Simulation summary

hybrid DFT (HSE06) run on Ag1 F6 Si1 [P-1] finished: largest absolute integrated magnetization in any Ag atomic sphere = 0.68 μ_B